At the r2SCAN+rVV10 level, the reaction P2(g) → P2* (adsorption of a growth species) on bare GaP (110) surface (computational cell spanning 1.25 nm^2) shows a shortest bond from the adsorbed P to the surface's P of 2.27 Å and a shortest bond from the adsorbed P to the surface's Ga of 2.40 Å.